Q: What does PBEsol give for tetragonal Al2Ru (I4/mmm)?
A: The average volume per atom is 13.7 Å³/atom.